Computed values

r2SCAN+rVV10 with HSE06 band edges gives K(Ba) in orthorhombic SnBaS3 (Pnma) (Δμ at the growth limit of lowest defect ΔH_f) (remark: further charges may be stable) a defect formation enthalpy with the Fermi energy at midgap of 0.39 eV.
HSE06 gives V(Se) in orthorhombic As2Se3 (Pnma) (4c (0.21, 0.25, 0.31)) (remark: further charges may be stable; The perfect crystal gains by a distortion that a defect or a carrier set off in another calculation, so it is probably unstable at 0 K, and these numbers are for the undistorted form; From another starting structure this defect rearranged the whole cell, so a lower form exists, its energies are upper limits, and its levels may be wrong) a transition level (2+/0) above E_v of 0.95 eV and a transition level (2+/0) below E_c of 0.33 eV.
r2SCAN+rVV10 gives triclinic C14H16CoO9 (P-1) an exfoliation energy (E_exf) of 20.7 meV/Å², an energy per atom required to isolate a layer from the bulk of 34 meV/atom, a monolayer E_vac − E_VBM of 4.52 eV and a monolayer electron affinity of 3.17 eV.
r2SCAN with HSE06 band edges predicts that O(i) in tetragonal La2O2Te (I4/mmm) (Δμ at the growth limit of lowest defect ΔH_f) (remark: further charges may be stable) has a defect formation enthalpy with the Fermi energy at midgap of 0.71 eV.
r2SCAN gives a (100)-oriented B2 GaCo surface (terminated by half a layer of Ga over Co) an outward relaxation of surface Ga atoms relative to the slab center of -0.16 Å.
r2SCAN+rVV10 gives a (20-1)-oriented monoclinic TiCr2Te6 surface (C2/m) (terminated by 2 Te over Te) a local moment on the chromium atoms nearest the surface of 2.98 μ_B.
HSE06 gives V(Cu) in monoclinic Cu3PSe3S (Cm) (Wyckoff position 2a (0, 0, 0)) an acceptor level (0/-) above E_v of 0.04 eV and an acceptor level (0/-) below E_c of 1.09 eV.
HSE06 predicts that Al(Zr) in tetragonal Zr2Ba3O7 (I4/mmm) has a transition level (+/-) above E_v of 1.05 eV and a transition level (+/-) below E_c of 3.63 eV.
r2SCAN predicts that a self-trapped hole in α-FeP4 (P21/c) (remark: no self-trapped carrier was found) has a self-trapping energy E_ST of 0.00 eV.
r2SCAN gives a neutral O vacancy in SiO2 (α-quartz, charge 0) (remark: this method missed its lab check) a formation energy with respect to 1/2 O2 in the gas phase of 5.63 eV.
r2SCAN predicts that the (110) surface of Nd3ReO7 (Cmcm) (ending in 2 O over O, from the bulk band edges) (remark: 4f levels left out) has an ionization energy of 4.13 eV.
r2SCAN+U predicts that a (101)-oriented tetragonal NiGd2O4 surface (I4/mmm) (terminated by O over Gd, from the bulk band edges) has an ionization energy of 3.89 eV.